Task: estimate the r2SCAN result for Eu2Cu2SiGe in P-6m2.
Answer: shear sound speed (polycrystalline) 2.323 km/s and Debye temperature from elastic constants 277.9 K